Simulation summary

r2SCAN+rVV10 predicts that an amorphous solid of 24.0% Y2O3, 21.0% Al2O3, 55.0% SiO2 by moles (remark: a learned potential made the glass) has a minimum thermal conductivity κ_min at room temperature from the Cahill model of 1.1 W m⁻¹ K⁻¹, a Cahill–Pohl κ_min in the high-temperature limit of 1.2 W m⁻¹ K⁻¹, a longitudinal elastic wave speed of 5.99 km/s and a shear wave velocity of 3.23 km/s.
r2SCAN+rVV10 gives amorphous C57Si27H16 at 2.452 g/cm³ (remark: a learned potential made the glass) a minimum thermal conductivity κ_min at room temperature from the Cahill model of 1.7 W m⁻¹ K⁻¹, a Cahill–Pohl κ_min in the high-temperature limit of 2.6 W m⁻¹ K⁻¹, a longitudinal elastic wave speed of 9.79 km/s and a shear wave velocity of 5.69 km/s.